First-principles data

MoTe2, 2D sheet by LDA → average two-dimensional elastic modulus E_2D 90.99 N/m
InS, 2D sheet by MACE-MPA-0 (machine-learned potential) → average two-dimensional elastic modulus E_2D 59.00 N/m
MgCl2, 2D sheet by LDA → average two-dimensional elastic modulus E_2D 39.25 N/m
ZnCl2, 2D sheet by WC → average two-dimensional elastic modulus E_2D 37.17 N/m
Cd3ICl5, 2D sheet by PBEsol → average two-dimensional elastic modulus E_2D 25.81 N/m